Q: What does optB88-vdW on rev-vdW-DF2 geometries give for an ordered monolayer of the carboxylic acid C7HF5O2 (R-COOH → RCOO* + ½ H2, R = pentafluorophenyl) on bare Rh(111) (2.68 molecules per nm², 1 per cell) (remark: not checked against measurements; noisy by about 0.05 eV)?
A: The work function of the surface without the monolayer is 5.46 eV.